r²SCAN+rVV10//rev-vdW-DF2 run on CH3CH2OH(ad) → CH2CH2OH(ad) + H(ad) on EtCp/Ru(0001) (EtCp precoverage 1.9 × 10¹⁴ cm⁻²), A = 1.59 nm² (remark: not checked against measurements) finished: ΔE of reaction with adsorbates at infinite separation = -0.29 eV
RPBE//rev-vdW-DF2 run on H2* → 2 H* on (CH3)3CN-precovered Mo(110) (1.7 (CH3)3CN/nm²), A = 1.75 nm² (remark: not checked against measurements) finished: ΔE of reaction with adsorbates at infinite separation = -1.08 eV